Calculated properties

r2SCAN meta-GGA predicts that MgBeAsH (P3m1) (on the lattice of MgBePH) has a nearest-neighbor distance averaged over all atoms of 1.789 angstrom and a ⟨dNN⟩ (As site, 3-fold coordination) of 2.168 angstrom.

r2SCAN meta-GGA gives delafossite AgAlO2 (R-3m) (+3% shear strain between [0001] and [11-20]) a nearest-neighbor distance averaged over all atoms of 1.965 angstrom, a minimum distance from Al to its nearest neighbors of 1.917 angstrom and a distance from aluminum to the furthest atom in its first coordination sphere of 1.918 angstrom.

r2SCAN meta-GGA gives tetragonal Ag1 At4 In1 (I-4, tetragonal) (+1.6% biaxial strain in the (001) plane, other dimensions held) a nearest-neighbor distance averaged over all atoms of 2.866 angstrom, a minimum distance from In to its nearest neighbors of 2.852 angstrom and a distance from indium to the furthest atom in its first coordination sphere of 2.852 angstrom.

r2SCAN meta-GGA predicts that tetragonal Ba1 La2 Mg3 (P4/mmm, tetragonal) (-4.5% uniaxial strain along [110], other dimensions held) has a nearest-neighbor distance averaged over all atoms of 3.406 angstrom, a minimum distance from Mg to its nearest neighbors of 3.343 angstrom and a distance from magnesium to the furthest atom in its first coordination sphere of 3.981 angstrom.

r²SCAN+D3(BJ) gives 4Hb-tantalum disulphide (-2.25% biaxial strain in the (11-20) plane, other dimensions held) a nearest-neighbor distance averaged over all atoms of 2.445 angstrom, a minimum distance from S to its nearest neighbors of 2.443 angstrom and a distance from sulfur to the furthest atom in its first coordination sphere of 2.461 angstrom.

r2SCAN meta-GGA predicts that hexagonal MgCN2 (magnesium carbodiimide) (P63/mmc, hexagonal) (+4.5% shear strain between [1-100] and [0001]) has a nearest-neighbor distance averaged over all atoms of 1.466 angstrom, a minimum distance from C to its nearest neighbors of 1.223 angstrom and a distance from carbon to the furthest atom in its first coordination sphere of 1.223 angstrom.

rev-vdW-DF2 gives rhombohedral Sb2 Se2 Te1 (R3m, rhombohedral) (+1% uniaxial strain along [0001], other dimensions held) a nearest-neighbor distance averaged over all atoms of 2.935 angstrom, a minimum distance from Sb to its nearest neighbors of 2.845 angstrom and a distance from antimony to the furthest atom in its first coordination sphere of 3.044 angstrom.

r2SCAN meta-GGA gives tetragonal Cd2 Hg1 S4 Zn1 (P-4m2, tetragonal) (on the lattice of Cd2HgZnSe4) a nearest-neighbor distance averaged over all atoms of 2.588 angstrom and a ⟨dNN⟩ (S site, 4-fold coordination) of 2.612 angstrom.

r2SCAN meta-GGA gives rhombohedral Al1 As1 Bi4 Ga4 (R3m, rhombohedral) (on the lattice of Ga4AlAsSb4) a nearest-neighbor distance averaged over all atoms of 2.589 angstrom and a ⟨dNN⟩ (Bi site, 4-fold coordination) of 2.651 angstrom.

HSE06 hybrid DFT predicts that trigonal C2 Pd1 Rb2 (P-3m1, trigonal) (on the lattice of K2PdC2) has a nearest-neighbor distance averaged over all atoms of 2.113 angstrom and a ⟨dNN⟩ (Rb site, 12-fold coordination) of 3.397 angstrom.

r2SCAN meta-GGA gives trigonal Si7 Sn1 (P3m1, trigonal) (+3.6% biaxial strain in the (0001) plane, other dimensions held) a nearest-neighbor distance averaged over all atoms of 2.421 angstrom, a minimum distance from Sn to its nearest neighbors of 2.549 angstrom and a distance from tin to the furthest atom in its first coordination sphere of 2.631 angstrom.

r2SCAN meta-GGA gives IrGe2 (Fm-3m) (on the lattice of IrSn2) a nearest-neighbor distance averaged over all atoms of 2.758 angstrom and a ⟨dNN⟩ (Ge site, 4-fold coordination) of 2.758 angstrom.

r2SCAN meta-GGA gives orthorhombic Al1 B4 N5 (Imm2, orthorhombic) (+2% biaxial strain in the (001) plane, other dimensions held) a nearest-neighbor distance averaged over all atoms of 1.612 angstrom, a minimum distance from B to its nearest neighbors of 1.559 angstrom and a distance from boron to the furthest atom in its first coordination sphere of 1.651 angstrom.

r2SCAN meta-GGA gives rock-salt MgSe (Fm-3m) (+2.4% uniaxial strain along [001], other dimensions held) a nearest-neighbor distance averaged over all atoms of 2.732 angstrom, a minimum distance from Mg to its nearest neighbors of 2.732 angstrom and a distance from magnesium to the furthest atom in its first coordination sphere of 2.797 angstrom.

r²SCAN+rVV10 gives trigonal Hf1 Pt1 Re1 Se6 (P3m1, trigonal) (on the lattice of HfZrPtSe6) a nearest-neighbor distance averaged over all atoms of 2.590 angstrom and a ⟨dNN⟩ (Re site, 6-fold coordination) of 2.582 angstrom.

r2SCAN meta-GGA gives orthorhombic As1 Nb1 P2 Ta2 (Amm2, orthorhombic) (-3% uniaxial strain along [001], other dimensions held) a nearest-neighbor distance averaged over all atoms of 2.526 angstrom, a minimum distance from P to its nearest neighbors of 2.511 angstrom and a distance from phosphorus to the furthest atom in its first coordination sphere of 2.530 angstrom.